Simulation summary

With G0W0@ωB97X-D3(BJ)//ωB97X-D3(BJ), we obtain for gaseous WHCl3 (name: trichlorohydridotungsten) (remark: not checked against measurements) a binding energy of occupied level 7, counted from the highest, with levels of like energy grouped of 13.4 eV, a binding energy of occupied level 8, counted from the highest, with levels of like energy grouped of 14.0 eV, a binding energy of occupied level 9, counted from the highest, with levels of like energy grouped of 14.6 eV, a binding energy of occupied level 10, counted from the highest, with levels of like energy grouped of 25.2 eV and a binding energy of occupied level 11, counted from the highest, with levels of like energy grouped of 25.5 eV.

Calculations on gaseous Mn(CO)2 (name: dicarbonylmanganese) with G0W0@ωB97X-D3(BJ)//ωB97X-D3(BJ) (remark: not checked against measurements) yield a binding energy of occupied level 7, counted from the highest, with levels of like energy grouped of 15.4 eV, a binding energy of occupied level 8, counted from the highest, with levels of like energy grouped of 18.4 eV and a binding energy of occupied level 9, counted from the highest, with levels of like energy grouped of 34.1 eV.

With G0W0@ωB97X-D3(BJ)//ωB97X-D3(BJ), we obtain for gaseous thd (name: the neutral radical of the 2,2,6,6-tetramethyl-3,5-heptanedionato ligand) (remark: not checked against measurements) a binding energy of occupied level 7, counted from the highest, with levels of like energy grouped of 13.0 eV, a binding energy of occupied level 8, counted from the highest, with levels of like energy grouped of 13.1 eV, a binding energy of occupied level 9, counted from the highest, with levels of like energy grouped of 13.4 eV, a binding energy of occupied level 10, counted from the highest, with levels of like energy grouped of 13.5 eV, a binding energy of occupied level 11, counted from the highest, with levels of like energy grouped of 13.7 eV and a binding energy of occupied level 12, counted from the highest, with levels of like energy grouped of 13.8 eV.

Calculations on gaseous P(NH2)(NHtBu)2 (name: aminobis(tert-butylamino)phosphine) with G0W0@ωB97X-D3(BJ)//ωB97X-D3(BJ) yield a binding energy of occupied level 7, counted from the highest, with levels of like energy grouped of 12.5 eV, a binding energy of occupied level 8, counted from the highest, with levels of like energy grouped of 12.9 eV, a binding energy of occupied level 9, counted from the highest, with levels of like energy grouped of 13.0 eV, a binding energy of occupied level 10, counted from the highest, with levels of like energy grouped of 13.4 eV, a binding energy of occupied level 11, counted from the highest, with levels of like energy grouped of 13.8 eV and a binding energy of occupied level 12, counted from the highest, with levels of like energy grouped of 14.5 eV.

With G0W0@ωB97X-D3(BJ)//ωB97X-D3(BJ), we obtain for gaseous Sb(NMe2)2 (name: bis(dimethylamido)antimony) (remark: not checked against measurements) a binding energy of occupied level 7, counted from the highest, with levels of like energy grouped of 10.7 eV, a binding energy of occupied level 8, counted from the highest, with levels of like energy grouped of 11.6 eV, a binding energy of occupied level 9, counted from the highest, with levels of like energy grouped of 13.0 eV, a binding energy of occupied level 10, counted from the highest, with levels of like energy grouped of 13.7 eV, a binding energy of occupied level 11, counted from the highest, with levels of like energy grouped of 14.1 eV and a binding energy of occupied level 12, counted from the highest, with levels of like energy grouped of 14.8 eV.

With G0W0@ωB97X-D3(BJ)//ωB97X-D3(BJ), we obtain for gaseous SiBrI (name: bromoiodosilylene) (remark: not checked against measurements) a binding energy of occupied level 7, counted from the highest, with levels of like energy grouped of 21.4 eV and a binding energy of occupied level 8, counted from the highest, with levels of like energy grouped of 24.5 eV.

With G0W0@ωB97X-D3(BJ)//ωB97X-D3(BJ), we obtain for gaseous SiH(NsBu2) (name: (di-sec-butylamido)hydridosilicon) a binding energy of occupied level 7, counted from the highest, with levels of like energy grouped of 13.3 eV, a binding energy of occupied level 8, counted from the highest, with levels of like energy grouped of 13.8 eV, a binding energy of occupied level 9, counted from the highest, with levels of like energy grouped of 14.3 eV, a binding energy of occupied level 10, counted from the highest, with levels of like energy grouped of 14.8 eV, a binding energy of occupied level 11, counted from the highest, with levels of like energy grouped of 15.5 eV and a binding energy of occupied level 12, counted from the highest, with levels of like energy grouped of 16.0 eV.

Calculations on gaseous WO2(NEt2)2 (name: bis(diethylamido)dioxotungsten) with G0W0@ωB97X-D3(BJ)//ωB97X-D3(BJ) (remark: not checked against measurements) yield a binding energy of occupied level 7, counted from the highest, with levels of like energy grouped of 12.4 eV, a binding energy of occupied level 8, counted from the highest, with levels of like energy grouped of 12.4 eV, a binding energy of occupied level 9, counted from the highest, with levels of like energy grouped of 12.5 eV, a binding energy of occupied level 10, counted from the highest, with levels of like energy grouped of 12.8 eV, a binding energy of occupied level 11, counted from the highest, with levels of like energy grouped of 13.2 eV and a binding energy of occupied level 12, counted from the highest, with levels of like energy grouped of 13.3 eV.

With G0W0@ωB97X-D3(BJ)//ωB97X-D3(BJ), we obtain for gaseous Ru(CO)2 (name: dicarbonylruthenium) (remark: not checked against measurements) a binding energy of occupied level 7, counted from the highest, with levels of like energy grouped of 15.7 eV, a binding energy of occupied level 8, counted from the highest, with levels of like energy grouped of 18.4 eV and a binding energy of occupied level 9, counted from the highest, with levels of like energy grouped of 33.9 eV.

Calculations on gaseous Cr(C6H6) (name: (benzene)chromium) with G0W0@ωB97X-D3(BJ)//ωB97X-D3(BJ) (remark: not checked against measurements) yield a binding energy of occupied level 7, counted from the highest, with levels of like energy grouped of 13.6 eV, a binding energy of occupied level 8, counted from the highest, with levels of like energy grouped of 15.3 eV, a binding energy of occupied level 9, counted from the highest, with levels of like energy grouped of 15.7 eV, a binding energy of occupied level 10, counted from the highest, with levels of like energy grouped of 16.5 eV, a binding energy of occupied level 11, counted from the highest, with levels of like energy grouped of 18.2 eV and a binding energy of occupied level 12, counted from the highest, with levels of like energy grouped of 20.4 eV.

With G0W0@ωB97X-D3(BJ)//ωB97X-D3(BJ), we obtain for gaseous SiMe2F (name: fluorodimethylsilicon) (remark: not checked against measurements) a binding energy of occupied level 7, counted from the highest, with levels of like energy grouped of 14.4 eV, a binding energy of occupied level 8, counted from the highest, with levels of like energy grouped of 14.6 eV, a binding energy of occupied level 9, counted from the highest, with levels of like energy grouped of 14.9 eV, a binding energy of occupied level 10, counted from the highest, with levels of like energy grouped of 15.1 eV, a binding energy of occupied level 11, counted from the highest, with levels of like energy grouped of 15.4 eV and a binding energy of occupied level 12, counted from the highest, with levels of like energy grouped of 15.6 eV.

With G0W0@ωB97X-D3(BJ)//ωB97X-D3(BJ), we obtain for gaseous Ga(NEt2)2 (name: bis(diethylamido)gallium) (remark: not checked against measurements) a binding energy of occupied level 7, counted from the highest, with levels of like energy grouped of 12.0 eV, a binding energy of occupied level 8, counted from the highest, with levels of like energy grouped of 12.3 eV, a binding energy of occupied level 9, counted from the highest, with levels of like energy grouped of 12.4 eV, a binding energy of occupied level 10, counted from the highest, with levels of like energy grouped of 12.5 eV, a binding energy of occupied level 11, counted from the highest, with levels of like energy grouped of 13.0 eV and a binding energy of occupied level 12, counted from the highest, with levels of like energy grouped of 13.3 eV.

With G0W0@ωB97X-D3(BJ)//ωB97X-D3(BJ), we obtain for gaseous NbO2(OH) (name: hydroxodioxoniobium) (remark: not checked against measurements) a binding energy of occupied level 7, counted from the highest, with levels of like energy grouped of 13.7 eV, a binding energy of occupied level 8, counted from the highest, with levels of like energy grouped of 17.4 eV, a binding energy of occupied level 9, counted from the highest, with levels of like energy grouped of 27.0 eV and a binding energy of occupied level 10, counted from the highest, with levels of like energy grouped of 30.8 eV.

With G0W0@ωB97X-D3(BJ)//ωB97X-D3(BJ), we obtain for gaseous GeCl3(OAc) (name: (acetato)trichlorogermane) a binding energy of occupied level 7, counted from the highest, with levels of like energy grouped of 13.9 eV, a binding energy of occupied level 8, counted from the highest, with levels of like energy grouped of 14.2 eV, a binding energy of occupied level 9, counted from the highest, with levels of like energy grouped of 14.5 eV, a binding energy of occupied level 10, counted from the highest, with levels of like energy grouped of 15.0 eV, a binding energy of occupied level 11, counted from the highest, with levels of like energy grouped of 15.1 eV and a binding energy of occupied level 12, counted from the highest, with levels of like energy grouped of 16.6 eV.

Calculations on gaseous Ni(O2CH) (name: (formato)nickel) with G0W0@ωB97X-D3(BJ)//ωB97X-D3(BJ) (remark: not checked against measurements) yield a binding energy of occupied level 7, counted from the highest, with levels of like energy grouped of 10.2 eV, a binding energy of occupied level 8, counted from the highest, with levels of like energy grouped of 11.1 eV, a binding energy of occupied level 9, counted from the highest, with levels of like energy grouped of 11.2 eV, a binding energy of occupied level 10, counted from the highest, with levels of like energy grouped of 11.7 eV, a binding energy of occupied level 11, counted from the highest, with levels of like energy grouped of 11.9 eV and a binding energy of occupied level 12, counted from the highest, with levels of like energy grouped of 12.1 eV.

Calculations on gaseous BiBr2 (name: bismuth dibromide) with G0W0@ωB97X-D3(BJ)//ωB97X-D3(BJ) (remark: not checked against measurements) yield a binding energy of occupied level 7, counted from the highest, with levels of like energy grouped of 12.4 eV, a binding energy of occupied level 8, counted from the highest, with levels of like energy grouped of 18.3 eV, a binding energy of occupied level 9, counted from the highest, with levels of like energy grouped of 19.2 eV, a binding energy of occupied level 10, counted from the highest, with levels of like energy grouped of 23.6 eV and a binding energy of occupied level 11, counted from the highest, with levels of like energy grouped of 24.2 eV.